Computed values

Al on Mg's site in MgCd2S3 (space group Imm2) (in the growth that favours it most) was studied in r2SCAN with HSE06 band edges, where its defect formation energy of the +1 charge state for EF at the valence band edge equals -2.10 eV and its defect formation energy of the 0 charge state for EF at the valence band edge equals 0.63 eV. Within r2SCAN+rVV10 with HSE06 band edges, iodine at the selenium position in Rb3GePSe7 (space group P-1) (site 2i at 0.47 0.48 0.7) is found to have an E_ZPL (hole capture, initial charge -1) of 1.34 eV, a reorganisation energy λ for hole capture by a centre of charge -1 of 0.46 eV, an avg. phonon energy (h⁺ capture at q = -1) of 17 meV, a lower limit on the Huang–Rhys factor for hole capture by a center of charge -1 of 27.1, a classical barrier height Eb for nonradiative h⁺ capture at q = -1 of 0.42 eV and an emission maximum assuming radiative hole capture by a center of charge -1 of 0.88 eV.